{"formula": "Ni3W4", "sg": "No. 42", "case": "Mn atom occupying a W lattice site (Mn_W) (site 4 of 4), dopant: Mn, 6.25%", "xc": "r²SCAN", "DOS near EF (about ±0.4 eV) [states/eV per atom]": 0.769, "spin polarization near EF [%]": 1.48, "net μ_spin per cell [Bohr magnetons]": 3.192, "largest on-site spin moment [Bohr magnetons]": 3.151}
{"formula": "Pb4TeSe3", "sg": "Pm-3m", "xc": "revPBE", "remark": "doubtful: it includes the strain energy of another functional's geometry", "mixing energy relative to PbSe and PbTe in the Fm-3m structure [meV/atom]": 27.95}
{"formula": "InGaSe2", "case": "sheet", "xc": "GGA-PBEsol", "remark": "doubtful", "valence band maximum below the vacuum level [eV]": 6.0}
{"formula": "AlGa3In2As6", "sg": "No. 5", "xc": "GGA-PBE", "a [Å]": 5.904, "b [Å]": 17.61, "c lattice constant [Å]": 5.889, "theoretical density [g/cm^3]": 4.965, "average nearest-neighbor distance ⟨dNN⟩ [Å]": 2.522, "lattice angle β of the conventional cell [degrees]": 90.01}
{"formula": "TaRuSb", "sg": "F-43m", "case": "Mn substituting for Ru, 1 in 8", "xc": "GGA-PBEsol", "a [Å]": 6.102, "average of the 8 shortest interatomic distances from the doping site [Å]": 2.584, "atomic volume change ΔΩ/Ω0 [%]": -1.036}
{"formula": "GeSi5", "sg": "No. 156", "case": "neutral interstitial Si (Si_i), 24-atom supercell, Ge-rich conditions", "xc": "GGA-PBEsol", "remark": "doubtful: it includes the strain energy of another functional's geometry", "formation energy E_f [eV]": 3.0}
{"formula": "K6Si2O7", "sg": "No. 14", "case": "neutral vacancy on the K sublattice (V_K) (site 2 of 3), supercell size: 30 atoms, reference: pure elements", "xc": "GGA-PBE", "formation energy E_f [eV]": 3.0}
{"formula": "Al5Cu", "sg": "No. 65", "xc": "PET-MAD-S 1.6 (machine-learned potential)", "Hill shear modulus [GPa]": 47.55, "E_Hill [GPa]": 122.8}
{"formula": "rock-salt PbTe", "sg": "Fm-3m", "case": "(001) surface, 19.3 Å film", "xc": "GGA-PBEsol", "conduction band minimum below the vacuum level [eV]": 3.7, "measured": "PbTe (cubic, Fm-3m): electron affinity = 4.6 eV (298 K)"}
{"formula": "AuCsBr3 perovskite", "sg": "No. 139", "case": "(100)-oriented surface, t_film = 15.9 Å", "xc": "revTPSS", "remark": "doubtful: it includes the strain energy of another functional's geometry", "surface energy [J/m2]": 0.1}
{"formula": "wurtzite GaP", "case": "(11-20)-oriented surface, t_film = 3.8 Å", "xc": "GGA-PBEsol", "valence band maximum below the vacuum level [eV]": 5.8, "measured": "GaP (F-43m): ionisation energy = 6.01 eV"}
{"formula": "LaAsTe", "sg": "Pnma", "case": "neutral As vacancy, 24-atom cell, from the pure elements", "xc": "PET-MAD-S 1.6 (machine-learned potential)", "formation energy E_f [eV]": 1.3}
{"formula": "Ag2Li", "sg": "No. 10", "case": "neutral vacancy on the Ag sublattice (V_Ag) (next to 10 Ag and 2 Li), 24-atom supercell, Li-rich conditions", "xc": "DFT-LDA", "formation energy E_f [eV]": 0.9}
{"formula": "wurtzite AlN", "sg": "P63mc", "case": "neutral N interstitial, 36-atom cell", "xc": "PBE+D3(BJ)", "net μ_spin per cell [Bohr magnetons]": 1, "largest on-site spin moment [Bohr magnetons]": 0.388}
{"formula": "Mn2PdNi", "sg": "P4/mmm", "case": "(110) surface, 6.1 Å film", "xc": "GGA-PBEsol", "surface energy [J/m2]": 1.9}
{"formula": "BiS2", "sg": "No. 12", "case": "(001)-oriented surface, t_film = 22.0 Å", "xc": "GGA-PBEsol", "average nearest-neighbor distance ⟨dNN⟩ [Å]": 2.439, "slab thickness d between the centres of the outermost atoms [Å]": 20.73, "shortest nearest-neighbor distance [Å]": 2.064}
{"formula": "A-type La2O3", "case": "(0001)-oriented surface, t_film = 12.1 Å", "xc": "GGA-PBEsol", "valence band maximum below the vacuum level [eV]": 5.5}
{"formula": "SnZrS4", "sg": "No. 10", "case": "2D form, 4-layer", "xc": "optB86b-vdW", "valence band maximum below the vacuum level [eV]": 6.6}
{"formula": "hexagonal GaTe", "sg": "No. 194", "case": "Zn atom occupying a Ga lattice site (Zn_Ga), 1/16 substitution", "xc": "PBE+D3(BJ)", "a [Å]": 4.091, "c lattice constant [Å]": 16.39, "average of the 4 shortest interatomic distances from the doping site [Å]": 2.578, "atomic volume change ΔΩ/Ω0 [%]": -0.851}
{"formula": "In2Ga3BN6", "sg": "P-6", "xc": "DFT-LDA", "remark": "doubtful: it includes the strain energy of another functional's geometry", "E_form [eV/atom]": -0.1}
{"formula": "Sn5SiGe6", "sg": "No. 157", "xc": "GGA-PBE", "E_form [eV/atom]": 0.1}
{"formula": "rock-salt BiLu", "sg": "No. 225", "xc": "GGA-PBEsol", "DOS near EF (about ±0.2 eV) [states/eV per atom]": 0.151, "average vF [10⁵ m/s]": 7.602}
{"formula": "Fe8SeSTe6", "sg": "No. 38", "xc": "DFT-LDA", "remark": "doubtful: it includes the strain energy of another functional's geometry", "E_form [eV/atom]": -0.1}
{"formula": "Bi2Sb2Se3Te3", "case": "neutral Te-on-Se antisite (next to 1 Bi and 2 Sb) in a sheet, 20-atom cell", "xc": "HSE06@PBE", "remark": "doubtful", "valence band maximum below the vacuum level [eV]": 5.7}